Calculated properties

formula & case & method & remark & result \\
\hline
gaseous SiCl3(NH2) & name: aminotrichlorosilane & B2GP-PLYP-D3(BJ)//ωB97X-D3(BJ) & not checked against measurements & vertical ionisation energy (VIE) 10.71 eV; adiabatic ionization energy 10.00 eV; electron affinity E(optimized neutral) − E(optimized anion) 0.31 eV; E(neutral) − E(anion) at the anion's equilibrium geometry 2.59 eV \\
gaseous CFBrI2 & name: bromofluorodiiodomethane & r2SCAN-D4//ωB97X-D3(BJ) & this method's mean absolute error is over its lab check's limit & vertical ionisation energy (VIE) 9.04 eV \\
gaseous AlH(nPr) & name: hydrido(propyl)aluminium & PBE0-D3(BJ)//ωB97X-D3(BJ) & not checked against measurements & vertical ionisation energy (VIE) 7.20 eV; electron affinity at the fixed neutral geometry 0.49 eV; electron affinity E(optimized neutral) − E(optimized anion) 0.91 eV; E(neutral) − E(anion) at the anion's equilibrium geometry 1.15 eV \\
gaseous tBuSH & name: tert-butanethiol & ωB97M-V//ωB97X-D3(BJ) & - & vertical ionisation energy (VIE) 9.04 eV; adiabatic ionization energy 8.92 eV \\
gaseous ZrPhCl3 & name: trichloro(phenyl)zirconium & B2GP-PLYP-D3(BJ)//ωB97X-D3(BJ) & not checked against measurements & vertical ionisation energy (VIE) 9.51 eV; adiabatic ionization energy 8.86 eV; electron affinity at the fixed neutral geometry 0.92 eV; electron affinity E(optimized neutral) − E(optimized anion) 1.30 eV; E(neutral) − E(anion) at the anion's equilibrium geometry 1.71 eV \\
gaseous ZrCpF & name: (cyclopentadienyl)fluorozirconium & CCSD(T)//ωB97X-D3(BJ) & not checked against measurements & vertical ionisation energy (VIE) 6.21 eV; adiabatic ionization energy 6.15 eV; electron affinity at the fixed neutral geometry 0.52 eV \\
gaseous AlH2(SMe) & name: dihydrido(methanethiolato)aluminium & PBE0-D3(BJ)//ωB97X-D3(BJ) & not checked against measurements & vertical ionisation energy (VIE) 9.36 eV; adiabatic ionization energy 8.93 eV; electron affinity E(optimized neutral) − E(optimized anion) 0.50 eV; E(neutral) − E(anion) at the anion's equilibrium geometry 1.27 eV \\
gaseous Zn(OEt) & name: ethoxozinc & r2SCAN-D4//ωB97X-D3(BJ) & not checked against measurements & vertical ionisation energy (VIE) 8.37 eV; electron affinity at the fixed neutral geometry 1.37 eV; electron affinity E(optimized neutral) − E(optimized anion) 1.61 eV; E(neutral) − E(anion) at the anion's equilibrium geometry 1.82 eV \\
gaseous ZnEtCl & name: chloro(ethyl)zinc & r2SCAN-D4//ωB97X-D3(BJ) & this method's mean absolute error is over its lab check's limit & vertical ionisation energy (VIE) 9.97 eV \\
gaseous RuH3 & name: ruthenium trihydride & PBE0-D3(BJ)//ωB97X-D3(BJ) & not checked against measurements & vertical ionisation energy (VIE) 8.84 eV; IP_ad (cation rearranges during geometry optimization) 7.73 eV; electron affinity at the fixed neutral geometry 0.83 eV \\
gaseous MoClBr4 & name: tetrabromochloromolybdenum & B2GP-PLYP-D3(BJ)//ωB97X-D3(BJ) & not checked against measurements & vertical ionisation energy (VIE) 8.47 eV; electron affinity at the fixed neutral geometry 3.17 eV; electron affinity E(optimized neutral) − E(optimized anion) 3.91 eV; E(neutral) − E(anion) at the anion's equilibrium geometry 3.91 eV \\
gaseous iPrNH2 & name: isopropylamine & B2GP-PLYP-D3(BJ)//ωB97X-D3(BJ) & - & vertical ionisation energy (VIE) 9.40 eV; adiabatic ionization energy 8.63 eV \\